When the 13 O atoms (those within 4 Å of the defect) at interstitial H (charge -1; as H on metal; nearest metals Zn at 1.7 Å, In at 1.9 Å, Zn at 2.7 Å, In at 2.9 Å and Ga at 3.3 Å) in InGaZnO4 in the amorphous phase is calculated with r²SCAN (remark: not checked against measurements; a learned potential made the glass; usually not the lowest form at this charge; includes a lasting rearrangement of the glass; without the cell's charged background, about 0.2 eV higher per unit of positive charge), the mean initial-state O 1s core-level shift (CLS) in binding energy vs. the same atoms without the defect is -0.14 eV.

When the 10 O atoms (those within 4 Å of the defect) at an O vacancy (charge 0; the missing O was bonded to 2 Ga and 1 Zn; nearest metals Ga at 1.4 Å, Ga at 1.4 Å, Zn at 2.1 Å, In at 3.1 Å and Zn at 3.2 Å) in amorphous InGaZnO_x (In/Ga/Zn molar ratio 1/1/2) is calculated with r²SCAN (remark: not checked against measurements; a learned potential made the glass), the mean initial-state O 1s core-level shift (CLS) in binding energy vs. the same atoms without the defect is 0.15 eV.

When the model's 9 O atoms bonded to two Zn, one Ga and one In in the amorphous InGaZn4O7 in a stack of amorphous HfO2 on amorphous InGaZn4O7 is calculated with PBEsol on HSE06 geometries (remark: atoms' shifts narrowly missed their lab check; one small model of the interface), the average initial-state O 1s core-level shift relative to the mean binding energy inside the amorphous InGaZn4O7 is 0.17 eV, the lowest initial-state contribution to the oxygen 1s chemical shift from the mean peak position inside the amorphous InGaZn4O7 is -0.39 eV and the upper end of the range of initial-state O 1s binding-energy shifts from the average line inside the a-InGaZn4O7 is 0.60 eV.

When the model's 2 O atoms bonded to two Hf in the amorphous HfO2 in a stack of amorphous HfO2 between Ti3AlC(001) electrodes is calculated with PBEsol on r2SCAN geometries (remark: atoms' shifts narrowly missed their lab check; one small model of the interface; the stack's own moments are left out; the shift's zero is unsure by a few tenths of an eV), the mean initial-state ΔEB(O 1s) relative to the mean EB at 3–5.5 Å from the metal in amorphous HfO2 is -0.45 eV, the minimum initial-state ΔEB(O 1s) relative to the mean EB at 3–5.5 Å from the metal in amorphous HfO2 is -0.77 eV and the highest O 1s binding energy shift in the initial-state approximation, relative to the average binding energy in amorphous HfO2 at 3–5.5 Å from the metal is -0.14 eV.